Relaxed structures from a DFT study of the ligand transfer F* + HBr → Br* + HF, which hands Br to a top Hf atom (originally bonded to 6 F) on amorphous HfF4

They can include metastable forms and reference structures, such as a clean host or a free molecule. Learned potentials proposed many of the starting structures, and made any amorphous part.

A slab (BrF84HHf21), relaxed in r2SCAN+rVV10 with the first 41 atoms held:
107
Lattice="11.8 0 0 0 11.8 0 0 0 25" pbc="T T F"
F 5.717 9.584 6
F 1.492 7.548 6.907
F 9.397 2.659 7.144
F 1.214 11.111 7.293
F 5.964 4.958 7.647
F 2.848 3.16 7.697
F 9.274 11.02 7.718
F 5.382 11.571 7.737
F 3.58 6.214 7.822
F 3.494 8.928 7.803
Hf 5.394 9.531 7.841
F 5.854 7.575 8.051
F 11.416 1.073 8.326
F 5.754 2.096 8.572
F 0.294 3.442 8.555
F 7.288 9.639 8.612
F 8.407 6.707 8.658
Hf 2.073 7.484 8.687
Hf 10.201 2.698 8.822
F 10.072 4.825 8.817
F 11.653 7.276 8.796
F 3.118 0.094 8.944
F 1.584 5.478 9.087
Hf 5.205 5.897 9.073
Hf 1.021 11.507 9.11
F 1.482 9.423 9.271
Hf 2.189 3.504 9.42
Hf 8.826 10.73 9.517
Hf 5.036 0.693 9.615
F 9.318 0.978 9.594
F 9.474 8.8 9.646
Hf 9.971 6.732 9.745
F 4.931 10.3 9.732
F 11.016 10.793 9.744
F 8.427 3.249 9.844
F 3.878 7.447 9.807
F 1.375 1.622 9.867
F 7.02 11.754 9.894
F 3.743 4.77 10.005
F 3.712 2.307 10.123
F 6.196 4.356 10.172
F 6.269 6.863 10.517
F 10.861 2.753 10.871
F 1.651 7.371 10.865
F 10.901 5.307 10.992
F 1.698 11.218 11.126
F 6.038 1.946 11.173
F 1.32 3.742 11.307
F 8.665 6.662 11.319
F 11.061 7.728 11.286
F 4.125 0.25 11.483
F 7.366 8.951 11.456
Hf 7.361 3.427 11.553
F 9.02 11.059 11.597
F 8.422 1.675 12.034
F 11.299 0.344 12.133
F 9.168 4.099 12.253
F 6.889 5.221 12.375
Hf 6.956 7.342 12.447
Hf 11.377 3.975 12.472
F 2.268 9.233 12.511
F 4.914 7.206 12.626
F 0.744 5.687 12.698
Hf 0.796 7.748 12.659
Hf 2.833 11.169 12.79
F 11.49 9.494 12.868
F 4.6 10.119 12.869
Hf 9.682 0.491 13.124
F 2.39 1.368 13.098
F 4.233 4.508 13.318
F 10.579 2.357 13.439
F 6.808 2.998 13.512
F 2.525 6.958 13.612
F 4.641 1.568 13.829
F 1.183 3.414 13.756
F 8.485 7.213 13.792
F 10.959 7.153 13.758
F 6.655 8.917 13.849
F 6.543 11.614 13.914
F 9.427 10.456 14.045
F 1.236 11.041 14.06
F 10.683 4.811 14.202
Hf 3.124 2.942 14.349
F 6.199 6.388 14.433
Hf 4.213 6.312 14.519
F 8.39 1.262 14.632
F 0.951 8.545 14.702
F 10.918 0.259 14.806
Hf 5.415 10.154 14.84
F 3.571 11.069 14.777
F 4.274 8.444 14.89
Hf 11.359 10.033 14.936
Hf 6.411 1.717 15.068
F 2.849 4.794 15.204
Hf 9.759 6.381 15.266
F 8.468 4.989 15.392
F 4.954 3.169 15.484
F 10.139 8.529 15.604
F 2.553 2.013 15.861
F 5.548 0.138 16.046
F 4.411 6.381 16.389
F 6.297 9.475 16.417
F 11.004 6.064 16.644
F 7.111 2.288 16.703
F 0.124 10.358 16.694
H 7.265 8.216 16.918
Br 8.096 7.175 17.503

A slab (BrF84HHf21), relaxed in r2SCAN+rVV10 with the first 41 atoms held:
107
Lattice="11.8 0 0 0 11.8 0 0 0 25" pbc="T T F"
F 5.717 9.584 6
F 1.492 7.548 6.907
F 9.397 2.659 7.144
F 1.214 11.111 7.293
F 5.964 4.958 7.647
F 2.848 3.16 7.697
F 9.274 11.02 7.718
F 5.382 11.571 7.737
F 3.58 6.214 7.822
F 3.494 8.928 7.803
Hf 5.394 9.531 7.841
F 5.854 7.575 8.051
F 11.416 1.073 8.326
F 5.754 2.096 8.572
F 0.294 3.442 8.555
F 7.288 9.639 8.612
F 8.407 6.707 8.658
Hf 2.073 7.484 8.687
Hf 10.201 2.698 8.822
F 10.072 4.825 8.817
F 11.653 7.276 8.796
F 3.118 0.094 8.944
F 1.584 5.478 9.087
Hf 5.205 5.897 9.073
Hf 1.021 11.507 9.11
F 1.482 9.423 9.271
Hf 2.189 3.504 9.42
Hf 8.826 10.73 9.517
Hf 5.036 0.693 9.615
F 9.318 0.978 9.594
F 9.474 8.8 9.646
Hf 9.971 6.732 9.745
F 4.931 10.3 9.732
F 11.016 10.793 9.744
F 8.427 3.249 9.844
F 3.878 7.447 9.807
F 1.375 1.622 9.867
F 7.02 11.754 9.894
F 3.743 4.77 10.005
F 3.712 2.307 10.123
F 6.196 4.356 10.172
F 6.263 6.864 10.525
F 10.863 2.751 10.871
F 1.653 7.365 10.866
F 10.903 5.308 10.99
F 1.701 11.216 11.127
F 6.036 1.944 11.173
F 1.319 3.748 11.306
F 8.665 6.666 11.318
F 11.065 7.728 11.283
F 4.127 0.248 11.482
Hf 7.358 3.424 11.55
F 7.367 8.949 11.481
F 9.02 11.058 11.597
F 8.419 1.671 12.032
F 11.296 0.347 12.135
F 9.167 4.096 12.246
F 6.889 5.217 12.368
Hf 11.374 3.974 12.469
Hf 6.953 7.335 12.46
F 2.27 9.229 12.512
F 4.914 7.207 12.642
F 0.735 5.688 12.711
Hf 0.799 7.748 12.658
Hf 2.843 11.162 12.793
F 11.495 9.497 12.862
F 4.603 10.115 12.872
Hf 9.678 0.492 13.124
F 2.387 1.361 13.099
F 4.217 4.508 13.311
F 10.572 2.359 13.44
F 6.812 3.005 13.511
F 2.522 6.959 13.617
F 4.643 1.578 13.811
F 1.173 3.408 13.753
F 8.48 7.142 13.802
F 10.95 7.176 13.753
F 6.658 8.891 13.884
F 6.549 11.606 13.939
F 9.432 10.45 14.043
F 1.234 11.035 14.064
F 10.657 4.821 14.188
Hf 3.12 2.939 14.342
F 6.191 6.336 14.436
Hf 4.207 6.304 14.531
F 8.391 1.263 14.632
F 0.945 8.543 14.708
F 10.917 0.259 14.805
F 3.564 11.055 14.78
F 4.284 8.429 14.917
Hf 11.358 10.034 14.928
Hf 5.418 10.149 14.87
Hf 6.406 1.721 15.064
F 2.835 4.788 15.2
Hf 9.793 6.391 15.282
F 4.949 3.175 15.476
F 8.547 4.97 15.567
F 10.116 8.535 15.627
F 2.552 2.011 15.856
F 5.496 0.188 16.039
F 4.408 6.348 16.403
F 6.296 9.584 16.458
F 11.127 6.142 16.588
F 7.113 2.304 16.695
F 0.091 10.353 16.7
Br 7.927 7.085 17.353
H 8.022 8.502 17.473

A slab (BrF84HHf21), relaxed in r2SCAN+rVV10 with the first 41 atoms held:
107
Lattice="11.8 0 0 0 11.8 0 0 0 25" pbc="T T F"
F 5.717 9.584 6
F 1.492 7.548 6.907
F 9.397 2.659 7.144
F 1.214 11.111 7.293
F 5.964 4.958 7.647
F 2.848 3.16 7.697
F 9.274 11.02 7.718
F 5.382 11.571 7.737
F 3.58 6.214 7.822
F 3.494 8.928 7.803
Hf 5.394 9.531 7.841
F 5.854 7.575 8.051
F 11.416 1.073 8.326
F 5.754 2.096 8.572
F 0.294 3.442 8.555
F 7.288 9.639 8.612
F 8.407 6.707 8.658
Hf 2.073 7.484 8.687
Hf 10.201 2.698 8.822
F 10.072 4.825 8.817
F 11.653 7.276 8.796
F 3.118 0.094 8.944
F 1.584 5.478 9.087
Hf 5.205 5.897 9.073
Hf 1.021 11.507 9.11
F 1.482 9.423 9.271
Hf 2.189 3.504 9.42
Hf 8.826 10.73 9.517
Hf 5.036 0.693 9.615
F 9.318 0.978 9.594
F 9.474 8.8 9.646
Hf 9.971 6.732 9.745
F 4.931 10.3 9.732
F 11.016 10.793 9.744
F 8.427 3.249 9.844
F 3.878 7.447 9.807
F 1.375 1.622 9.867
F 7.02 11.754 9.894
F 3.743 4.77 10.005
F 3.712 2.307 10.123
F 6.196 4.356 10.172
F 6.265 6.846 10.546
F 10.861 2.767 10.875
F 1.646 7.336 10.862
F 10.914 5.323 10.986
F 1.728 11.217 11.127
F 6.019 1.926 11.17
F 1.295 3.801 11.307
F 8.672 6.628 11.321
F 11.068 7.757 11.264
F 4.162 0.233 11.479
Hf 7.342 3.401 11.534
F 7.41 8.896 11.558
F 9.029 11.047 11.596
F 8.403 1.649 12.027
F 11.295 0.409 12.109
F 9.141 4.084 12.198
F 6.861 5.165 12.384
Hf 11.328 3.993 12.479
Hf 6.986 7.27 12.507
F 2.313 9.222 12.485
Hf 0.8 7.775 12.643
F 4.951 7.163 12.672
F 0.63 5.715 12.812
F 11.583 9.58 12.816
Hf 2.895 11.142 12.786
F 4.641 10.08 12.872
F 2.387 1.365 13.027
Hf 9.685 0.489 13.116
F 4.184 4.443 13.299
F 10.503 2.392 13.459
F 6.793 2.955 13.505
F 2.523 6.923 13.543
F 10.888 7.363 13.709
F 4.622 1.505 13.79
F 1.1 3.38 13.751
F 8.483 6.897 13.851
F 6.697 8.793 13.957
F 9.492 10.44 14.029
F 6.538 11.541 13.956
F 10.434 4.906 14.131
F 1.291 11.08 14.056
Hf 3.073 2.895 14.309
F 6.141 6.206 14.498
Hf 4.167 6.259 14.535
F 8.364 1.214 14.627
F 1.001 8.569 14.668
F 10.946 0.289 14.778
F 3.603 11.021 14.784
F 4.248 8.382 14.881
Hf 5.429 10.057 14.91
Hf 11.43 10.071 14.91
Hf 6.36 1.646 15.023
F 2.781 4.733 15.17
Hf 9.96 6.523 15.376
F 4.892 3.084 15.464
F 10.204 8.603 15.696
F 2.489 1.946 15.806
F 5.544 0.14 16.081
F 11.622 6.383 16.272
F 4.259 6.339 16.408
F 6.179 9.464 16.524
F 7.139 2.43 16.576
F 8.504 6.657 16.566
F 0.222 10.436 16.649
H 8.644 3.429 16.932
Br 9.995 3.918 17.008

A slab (BrF83Hf21), relaxed in r2SCAN+rVV10 with the first 41 atoms held:
105
Lattice="11.8 0 0 0 11.8 0 0 0 25" pbc="T T F"
F 5.717 9.584 6
F 1.492 7.548 6.907
F 9.397 2.659 7.144
F 1.214 11.111 7.293
F 5.964 4.958 7.647
F 2.848 3.16 7.697
F 9.274 11.02 7.718
F 5.382 11.571 7.737
F 3.58 6.214 7.822
F 3.494 8.928 7.803
Hf 5.394 9.531 7.841
F 5.854 7.575 8.051
F 11.416 1.073 8.326
F 5.754 2.096 8.572
F 0.294 3.442 8.555
F 7.288 9.639 8.612
F 8.407 6.707 8.658
Hf 2.073 7.484 8.687
Hf 10.201 2.698 8.822
F 10.072 4.825 8.817
F 11.653 7.276 8.796
F 3.118 0.094 8.944
F 1.584 5.478 9.087
Hf 5.205 5.897 9.073
Hf 1.021 11.507 9.11
F 1.482 9.423 9.271
Hf 2.189 3.504 9.42
Hf 8.826 10.73 9.517
Hf 5.036 0.693 9.615
F 9.318 0.978 9.594
F 9.474 8.8 9.646
Hf 9.971 6.732 9.745
F 4.931 10.3 9.732
F 11.016 10.793 9.744
F 8.427 3.249 9.844
F 3.878 7.447 9.807
F 1.375 1.622 9.867
F 7.02 11.754 9.894
F 3.743 4.77 10.005
F 3.712 2.307 10.123
F 6.196 4.356 10.172
F 6.275 6.847 10.534
F 10.864 2.771 10.876
F 1.663 7.325 10.862
F 10.911 5.329 10.995
F 1.721 11.216 11.13
F 6.021 1.927 11.168
F 11.093 7.775 11.229
F 1.291 3.808 11.307
F 8.685 6.656 11.336
F 4.149 0.24 11.475
Hf 7.342 3.403 11.541
F 7.39 8.909 11.539
F 9.024 11.046 11.598
F 8.41 1.655 12.017
F 11.288 0.404 12.117
F 9.149 4.089 12.21
F 6.879 5.178 12.376
Hf 11.331 3.989 12.483
Hf 6.97 7.286 12.497
F 2.309 9.229 12.495
F 4.933 7.175 12.638
Hf 0.803 7.779 12.625
F 0.616 5.716 12.829
F 11.579 9.579 12.809
Hf 2.888 11.156 12.792
F 4.639 10.104 12.87
F 2.373 1.368 13.031
Hf 9.674 0.49 13.118
F 4.184 4.454 13.282
F 10.512 2.386 13.457
F 6.787 2.953 13.502
F 2.514 6.928 13.538
F 10.857 7.36 13.632
F 1.105 3.383 13.749
F 4.607 1.489 13.806
F 8.467 6.959 13.873
F 6.681 8.812 13.934
F 9.486 10.429 14.031
F 6.557 11.536 13.97
F 1.271 11.072 14.064
F 10.432 4.87 14.191
Hf 3.085 2.897 14.313
F 6.142 6.246 14.45
Hf 4.166 6.265 14.514
F 8.373 1.227 14.616
F 0.958 8.544 14.668
F 10.935 0.283 14.784
F 3.57 10.998 14.787
F 4.243 8.382 14.87
Hf 5.419 10.07 14.907
Hf 11.415 10.073 14.9
Hf 6.371 1.651 15.049
F 2.788 4.742 15.159
Hf 9.977 6.533 15.314
F 4.901 3.107 15.446
F 10.163 8.567 15.693
F 2.5 1.944 15.805
F 5.505 0.124 16.064
F 11.634 6.286 16.168
F 4.303 6.326 16.385
F 6.202 9.447 16.498
F 7.1 2.313 16.639
F 0.175 10.388 16.657
Br 8.335 5.708 16.955
